Calculated properties

HSE06-D3(BJ)//r²SCAN+rVV10 predicts that the etch step (*Ge)2(*GeH)Ge(SH) + H2O(g) + H2O(g) → (*Ge)(*GeH)Ge(OH)(SH) + *GeH + H2O(g) (H2O breaking the Ge-Ge back bond, with a second H2O as the proton's relay) on Ge(100)-(2×1) with one SH and one H on each dimer, all SH on the same side of the dimer row (the site Ge atom begins bonded to S at 2.26 Å and to Ge at 2.45, 2.46, 2.50 Å, 1.28 nm² lateral cell) (remark: not checked against measurements; a better way to the gas may need less) has a desorption energy of the gaseous product of 0.52 eV.

HSE06-D3(BJ)//r²SCAN+rVV10 with a ωB97M-V cluster correction gives the etch step (*Si)2(*SiH)Si(NH2) + HF(g) + HF(g) → (*Si)(*SiH)SiF(NH2) + *SiH + HF(g) (HF breaking the Si-Si back bond, with a second HF as the proton's relay) on Si(100)-(2×1), with one NH2 and one H on each dimer, and every NH2 on the same side of the row (1.18 nm² cell) (remark: not checked against measurements; a better way to the gas may need less) a desorption energy of the gaseous product of 0.35 eV.

HSE06-D3(BJ)//r²SCAN+rVV10 with a CCSD(T) cluster correction predicts that the etch step (*O)3SiCl + HF(g) + NH3(g) → (*O)2SiClF + *OH + NH3(g) (HF breaking the Si-O back bond, with NH3 as the proton's relay) on α-cristobalite SiO2(101) slab terminated with Cl at an areal density of 4.9 nm⁻² (supercell cross-section 1.63 nm²) (remark: not checked against measurements; a better way to the gas may need less) has a desorption energy of the gaseous product of 0.56 eV.

rev-vdW-DF2//r²SCAN+rVV10 predicts that the etch step (*N)2(*NH)SiF + HF(g) + H2O(g) → (*N)(*NH)SiF2 + *NH + H2O(g) (HF breaking the Si-N back bond (to *N), with H2O as the proton's relay) on amorphous Si3N4 surface with 4.3 F/nm² and 4.3 NH/nm² (Si site with initial bond lengths Si-F 1.59 Å and Si-N 1.69, 1.80, 1.84 Å, breaking the 1.80 Å bond, 1.16 nm² cell) (remark: not checked against measurements; a better way to the gas may need less; a ligand bridges two atoms, which the equation doesn't show; its edge-sharing tetrahedra may be unusually reactive; one patch of a glass that a learned potential made; one site of one small amorphous model; the surface is metastable, as it has a lower form) has a desorption energy of the gaseous product of 0.49 eV.

r²SCAN+rVV10 predicts that the etch step *RuF2 + *F → RuF3(g) (the Ru is an adatom, and takes F from the terrace) on (110) RuAl with 4.0 F nm⁻² on its terrace (1.00 nm^2 surface supercell) (remark: not checked against measurements; a structure isn't fully relaxed; its electronic state is in doubt; r2SCAN+rVV10's magnetism here may be an artefact; the open-shell product is less sure) has a desorption energy of the gaseous product of 4.49 eV.

ωB97M-V//r²SCAN+rVV10 gives the reaction NH3(g) + CH3* → NH2* + CH4(g) (exchange with a surface group; the molecule's H atom bonds to the surface group's C atom, and the rest of the molecule stays on the surface) at a surface Ga atom on otherwise H-covered GaN(0001) surface at −1.5% biaxial in-plane strain (H adatoms at 0.75 per surface atom, one of them on an adjacent Ga, 1.02 nm² cell) (remark: not checked against measurements; includes a rearrangement after desorption) a desorption energy of the gaseous product of -0.10 eV.

HSE06-D3(BJ)//r²SCAN+rVV10 gives the reaction O-H* + Zr(NEt2)4 → O-Zr(NEt2)3* + HNEt2 (first ligand exchange) on hydroxylated m-ZrO2(-111) with 4.5 bridging OH per nm² (slab area 1.33 nm² per cell) (remark: not checked against measurements; includes a rearrangement after desorption) a desorption energy of the gaseous product of -0.17 eV.

rev-vdW-DF2//r²SCAN+rVV10 gives the ligand transfer Cl* + HCOOH → HCOO* + HCl, which hands HCOO to a top Hf atom (originally bonded to 4 O and 3 Cl) on Cl-terminated m-HfO2(-111) (9.2 Cl nm⁻²) (1.31 nm^2 surface supercell) (remark: not checked against measurements; a far lower form of the product probably exists; includes a rearrangement after desorption; includes the strain of a crowded layer; the product has a lower form) a desorption energy of the gaseous product of -0.16 eV.

r²SCAN+rVV10 predicts that the ligand transfer F* + Si(CH3)4 → CH3* + SiF(CH3)3, which hands CH3 to a top Li atom (originally bonded to 5 F) on LiF(100) surface (1.18 nm^2 surface supercell) (remark: not checked against measurements; includes a rearrangement after desorption) has a desorption energy of the gaseous product of -0.68 eV.

rev-vdW-DF2//r²SCAN+rVV10 gives the etch step *Zn + *SH + HI(g) → *Zn-I + H2S(g) (HI turning SH into H2S) on cubic (zinc-blende) ZnS(110) with one H2S per top Zn, 1/3 dissociated as SH + H (1.22 nm^2 surface supercell) (remark: not checked against measurements; includes a rearrangement after desorption) a desorption energy of the gaseous product of -0.45 eV.

r²SCAN+rVV10 predicts that the etch step *OH + *OH → *O + H2O(g) (H2O forming from OH and a neighbouring OH; once the site has reacted with 2 HCl) on clean TiO2-terminated (001) surface of tetragonal SrTiO3 (1.21 nm^2 surface supercell) (remark: not checked against measurements; a better way to the gas may need less) has a desorption energy of the gaseous product of 1.34 eV.

rev-vdW-DF2//r²SCAN+rVV10 gives the etch step *OH + *OH → *O + H2O(g) (H2O forming from OH and a neighbouring OH; once the site has reacted with 2 HCl) on bare (111) surface of cubic bixbyite Y2O3 (supercell cross-section 1.94 nm²) (remark: not checked against measurements; a better way to the gas may need less) a desorption energy of the gaseous product of 1.27 eV.